Compound, Space group, System, Method, Remark, Result
Sc6IrAg5(010) slab, Cmmm, 14.3 Å thick film, HSE, doubtful: it includes the strain energy of another functional's geometry, γ_surf 1.18 J/m²
rutile vanadium dioxide, P42/mnm, "Ti dopant on a vanadium site (Ti(V)), 1 of 8 replaced", optB88-vdW, -, electronic DOS in a window of about ±0.4 eV centered on the Fermi energy 0.489 states/eV per atom; spin polarization P close to the Fermi level 82.50 %; total spin magnetic moment of the cell 6.976 μ_B; max. atomic spin moment ms 1.200 μ_B
LaAgOSe, P4/nmm, "neutral H interstitial defect (H(i)), 32-atom supercell", HSE, -, calculated largest gap near EF 2.043 eV; calculated occupied-unoccupied gap 0.000 eV
Co2NiCu(100) slab, I-4m2, 5.3 Å thick film, GGA-PBEsol, -, E_vac − EF 4.88 eV
Sc4CSb2, I4/mmm, "Bi dopant on a Sb site (BiSb), 1 of 10 replaced", r²SCAN, -, energy of substitution 0.58 eV
Ca2AlSi, -, "slab cut parallel to the (010) plane, approximately 11 Å thick, indexed in the ordered unit cell, with Zr on the outermost Ca sites", HISS, -, E_vac − EF 4.14 eV
2H-copper aluminum oxide, P63/mmc, "P dopant on an O site (PO), 1 of 16 replaced", HSE, doubtful: it includes the strain energy of another functional's geometry, energy of substitution 7.99 eV
Sn7ZnO8, Amm2, "Al dopant on a Sn site (AlSn) (site 2 of 5), 1 of 14 replaced", MACE-MPA-0+D3(BJ) (machine-learned potential), -, energy of substitution -2.01 eV
Hf2PdCu2, P4/mbm, "Ag dopant on a Pd site (AgPd), 1 of 6 replaced", GGA-PBEsol, -, energy of substitution 1.01 eV
BaRuIn3, R-3m, "Ir dopant on a Ru site (IrRu), 1 of 7 replaced", GGA-PBEsol, -, energy of substitution -0.33 eV
Cu2ZnSnSSe3, P1, "Pb dopant on a Sn site (PbSn), 1 of 4 replaced", GGA-PBEsol, -, energy of substitution 0.64 eV
Rb2TlBr3(010) slab, Immm, 10.1 Å thick film, HSE12, -, valence band maximum below the vacuum level 6.33 eV
low-pressure magnesium boron nitride, -, "Pd dopant on a Mg site (PdMg) (3-fold site), 1 of 24 replaced", GGA-PBEsol, doubtful, energy of substitution 3.63 eV
ordered Sn0.5Ge0.5(100) slab, P21, "H-passivated thin film, t = 12.6 Å", DFT-LDA, -, valence band maximum below the vacuum level 4.73 eV
K4Ag2Au2Se3S, Imm2, -, MACE-MPA-0 (machine-learned potential), -, ΔHf -0.68 eV atom⁻¹
Zr4CoGa(101) slab, P4/mcc, 6.2 Å thick film, GGA-PBEsol, -, calculated VBM–CBM gap 0.00 eV
Ta4Co5(100) slab, I4/mmm, 16.0 Å thick film, HSE, doubtful: it includes the strain energy of another functional's geometry, γ_surf 3.20 J/m²
CrSeI, Pmmn, "free-standing 2D crystal, 1-layer", r2SCAN+rVV10, -, max. atomic spin moment ms 3.055 μ_B
CsLiTeCl6, P312, "neutral Cl vacancy, 27-atom cell", LC-ωPBE, -, calculated occupied-unoccupied gap 6.924 eV; total spin magnetic moment of the cell 1 μ_B; max. atomic spin moment ms 0.572 μ_B
AuCu7, Fm-3m, "neutral Au vacancy (VAu), 32-atom supercell", r2SCAN+SOC, -, electronic DOS in a window of about ±0.4 eV centered on the Fermi energy 0.304 states/eV per atom
YHOSe(100) slab, P21/m, 10.3 Å thick film, HSE, -, calculated smallest direct gap 3.589 eV
TiVAl2(110) slab, P4/mmm, 3.8 Å thick film, TM, -, electronic DOS in a window of about ±0.2 eV centered on the Fermi energy 0.624 states/eV per atom; spin polarization P close to the Fermi level -23.19 %; max. atomic spin moment ms 0.645 μ_B
Ti5Ru8Al3, P2/m, -, r²SCAN, -, length of lattice vector a 6.786 Å; b 3.048 Å; unit-cell parameter c 10.91 Å
CdHg4As2I4, P21, "neutral As-on-Hg antisite (AsHg) (site 3 of 4), vs. pure elements, 44 atoms/cell", DFT-LDA, doubtful: it includes the strain energy of another functional's geometry, ΔEf 1.50 eV
SiO2, Pmma, "N substituting for O (site 2 of 4), 1 in 24", GW (G0W0 from r2SCAN), -, calculated occupied-unoccupied gap 4.762 eV
Nb4O5, P42/nmc, "La substituting for Nb, 1 in 16", rev-vdW-DF2, -, electronic DOS in a window of about ±0.4 eV centered on the Fermi energy 0.327 states/eV per atom
15R-silicon carbide, R3m, "Mo dopant on a Si site (MoSi) (site 5 of 5), 2.86% Mo substitution", r²SCAN, -, total spin magnetic moment of the cell 2 μ_B
HfSTe, -, "Br dopant on a S site (BrS) in a sheet, 25% Br substitution", GGA-PBEsol, doubtful, E_vac − EF 4.50 eV
AgAu3Sb, C2/c, -, HSE, -, ΔHf 0.02 eV atom⁻¹
YZnPS, -, "neutral Zn vacancy in a sheet, 32-atom cell", r²SCAN, doubtful, E_vac − EF 6.75 eV
Ag3In4Sn, P3m1, "neutral N interstitial defect (N(i)), 32-atom supercell", HSE, doubtful, electronic DOS in a window of about ±0.4 eV centered on the Fermi energy 0.321 states/eV per atom
Ru2Rh3Pt2, C2/m, -, vdW-DF-cx, -, atomic volume 13.9 Å³ per atom